According to r2SCAN, an O atom (bonded to 2 In and 1 Zn; to 2 In and 2 Zn without the defect; 2.74 Å from the defect) at an O vacancy (charge +2; the missing O was bonded to 2 In and 1 Zn; nearest metals Zn at 2.1 Å, In at 2.4 Å, In at 2.4 Å, Zn at 3.0 Å and In at 3.3 Å) in non-crystalline In–Ga–Zn oxide with [In]:[Ga]:[Zn] = 5:1:6 (remark: not checked against measurements; a learned potential made the glass; includes a lasting rearrangement of the glass; without the cell's charged background, about 0.2 eV higher per unit of positive charge; with the core hole its sign may differ) has an O 1s binding energy shift without final-state effects, relative to the O average in the defect-free film of -0.27 eV and an O 1s binding energy shift in the initial-state approximation, relative to the same atom without the defect of -0.42 eV. At the r2SCAN level, an O atom (bonded to 3 In; 3.71 Å from the defect) at an O vacancy (charge 0; the missing O was bonded to 1 In, 1 Ga and 1 Zn; nearest metals Zn at 1.6 Å, Ga at 1.8 Å, In at 2.5 Å, Zn at 2.6 Å and In at 3.1 Å) in low-density a-InGaZnO4 (ρ = 5.24 g/cm³) (remark: not checked against measurements; a learned potential made the glass; with the core hole its sign may differ) shows an O 1s binding energy shift without final-state effects, relative to the O average in the defect-free film of -0.71 eV and an O 1s binding energy shift in the initial-state approximation, relative to the same atom without the defect of 0.03 eV. According to r2SCAN, an O atom (bonded to 1 Ga and 2 Zn; 3.09 Å from the defect) at interstitial H (charge -1; as H on metal; nearest metals Zn at 1.6 Å, In at 1.9 Å, In at 3.0 Å, Zn at 3.3 Å and Zn at 3.3 Å) in non-crystalline In–Ga–Zn oxide with [In]:[Ga]:[Zn] = 2:2:1 (remark: not checked against measurements; a learned potential made the glass; usually not the lowest form at this charge; includes a lasting rearrangement of the glass; without the cell's charged background, about 0.2 eV higher per unit of positive charge; with the core hole its sign may differ) has an O 1s binding energy shift without final-state effects, relative to the O average in the defect-free film of -0.25 eV and an O 1s binding energy shift in the initial-state approximation, relative to the same atom without the defect of -0.07 eV. According to r2SCAN, an O atom (bonded to 4 In; 3.38 Å from the defect) at interstitial H (charge +1; as a hydroxyl; nearest metals In at 2.5 Å, In at 2.6 Å, In at 2.7 Å, In at 2.9 Å and In at 3.1 Å) in non-crystalline In–Ga–Zn oxide with [In]:[Ga]:[Zn] = 10:1:1 (remark: not checked against measurements; a learned potential made the glass; includes a lasting rearrangement of the glass; without the cell's charged background, about 0.2 eV higher per unit of positive charge; with the core hole its sign may differ) has an O 1s binding energy shift without final-state effects, relative to the O average in the defect-free film of 0.13 eV and an O 1s binding energy shift in the initial-state approximation, relative to the same atom without the defect of 0.65 eV. According to r2SCAN, an O atom (bonded to 1 In and 2 Ga; 3.38 Å from the defect) at interstitial H (charge -1; as a hydroxyl; nearest metals In at 2.4 Å, In at 2.4 Å, In at 2.5 Å, In at 2.9 Å and Ga at 3.0 Å) in non-crystalline In–Ga–Zn oxide with [In]:[Ga]:[Zn] = 4:1:1 (remark: not checked against measurements; a learned potential made the glass; metals trap two of the electrons, and in HSE06 such forms are almost never as stable as charge +1; includes a lasting rearrangement of the glass; without the cell's charged background, about 0.2 eV higher per unit of positive charge; with the core hole its sign may differ) has an O 1s binding energy shift without final-state effects, relative to the O average in the defect-free film of 0.23 eV and an O 1s binding energy shift in the initial-state approximation, relative to the same atom without the defect of -0.34 eV. According to r2SCAN, an O vacancy (charge +2) in non-crystalline In–Ga–Zn oxide with [In]:[Ga]:[Zn] = 2:3:1 (remark: not checked against measurements; a learned potential made the glass; without the cell's charged background, about 0.2 eV higher per unit of positive charge; with the core hole its sign may differ; some sites include a lasting rearrangement of the glass) has an initial-state ΔEB(O 1s) (mean for the defect's O neighbors within 4 Å, referenced to the same atoms in the defect-free cell, averaged over 7 sites) of 0.20 eV, an initial-state O 1s BE shift (avg. over O within 4 Å of the defect vs. same atoms without it, min. of 7 sites) of -0.11 eV and an initial-state ΔEB(O 1s) (mean for the defect's O neighbors within 4 Å, referenced to the same atoms in the defect-free cell, highest of 7 sites) of 0.46 eV. According to r2SCAN, an O atom (bonded to 2 In and 1 Zn; 3.09 Å from the defect) at interstitial H (charge -1; as H on metal; nearest metals In at 1.9 Å, In at 1.9 Å, Ga at 2.7 Å, Zn at 3.0 Å and Zn at 3.0 Å) in amorphous In-Ga-Zn oxide (In:Ga:Zn = 3:1:1) (remark: not checked against measurements; a learned potential made the glass; usually not the lowest form at this charge; includes a lasting rearrangement of the glass; without the cell's charged background, about 0.2 eV higher per unit of positive charge; with the core hole its sign may differ) has an O 1s binding energy shift without final-state effects, relative to the O average in the defect-free film of -0.35 eV and an O 1s binding energy shift in the initial-state approximation, relative to the same atom without the defect of -0.17 eV. According to r2SCAN, an O atom (bonded to 3 In and 2 Zn; to 3 In and 1 Zn without the defect; 2.85 Å from the defect) at an O vacancy holding one H (charge -1; as H on metal; the missing O was bonded to 3 In and 1 Zn; nearest metals Zn at 1.7 Å, In at 2.1 Å, In at 2.4 Å, In at 2.5 Å and In at 3.5 Å) in amorphous In-Ga-Zn oxide (In:Ga:Zn = 3:1:2) (remark: not checked against measurements; a learned potential made the glass; it may ionize in a larger cell; metals trap two of the electrons, and in HSE06 such forms are almost never as stable as charge +1; without the cell's charged background, about 0.2 eV higher per unit of positive charge; with the core hole its sign may differ) has an O 1s binding energy shift without final-state effects, relative to the O average in the defect-free film of -0.61 eV and an O 1s binding energy shift in the initial-state approximation, relative to the same atom without the defect of -0.05 eV. At the r2SCAN level, an O atom (bonded to 1 In and 2 Ga; 3.32 Å from the defect) at an O vacancy (charge 0; the missing O was bonded to 3 In and 1 Ga; nearest metals In at 1.4 Å, Ga at 2.1 Å, In at 2.3 Å, In at 2.6 Å and Zn at 3.3 Å) in non-crystalline In–Ga–Zn oxide with [In]:[Ga]:[Zn] = 3:2:1 (remark: not checked against measurements; a learned potential made the glass; it may ionize in a larger cell; with the core hole its sign may differ) shows an O 1s binding energy shift without final-state effects, relative to the O average in the defect-free film of 0.31 eV and an O 1s binding energy shift in the initial-state approximation, relative to the same atom without the defect of -0.09 eV. According to PBEsol on HSE06 geometries, the model's only O atom bonded to two Ga and one Zn in the amorphous In3GaZn2O8 in a stack of amorphous Al2O3 on amorphous In3GaZn2O8 (remark: atoms' shifts narrowly missed their lab check; one small model of the interface) has an O 1s ΔBE (initial state) vs. the a-In3GaZn2O8 interior average of -0.13 eV. According to r2SCAN, an O atom (bonded to 4 In; 3.73 Å from the defect) at an O vacancy (charge 0; the missing O was bonded to 4 In; nearest metals In at 1.8 Å, In at 2.2 Å, In at 2.3 Å, In at 2.5 Å and In at 3.7 Å) in non-crystalline In–Ga–Zn oxide with [In]:[Ga]:[Zn] = 5:1:3 (remark: not checked against measurements; a learned potential made the glass; with the core hole its sign may differ) has an O 1s binding energy shift without final-state effects, relative to the O average in the defect-free film of 0.33 eV and an O 1s binding energy shift in the initial-state approximation, relative to the same atom without the defect of -0.18 eV. At the r2SCAN level, an O atom (bonded to 4 In; 3.47 Å from the defect) at an O vacancy (charge +2; the missing O was bonded to 3 In and 1 Ga; nearest metals In at 2.2 Å, Ga at 2.3 Å, In at 2.3 Å, In at 2.8 Å and Ga at 3.1 Å) in In-Ga-O in the amorphous phase (In:Ga at. ratio 3:1) (remark: not checked against measurements; a learned potential made the glass; without the cell's charged background, about 0.2 eV higher per unit of positive charge; with the core hole its sign may differ) shows an O 1s binding energy shift without final-state effects, relative to the O average in the defect-free film of -0.21 eV and an O 1s binding energy shift in the initial-state approximation, relative to the same atom without the defect of 0.16 eV.